Computed values

SrEuAsI (No. 160), shear strain of +4.5% between the [1-100] and [0001] directions by HSEsol -> magnetic moment 1.75 μB per atom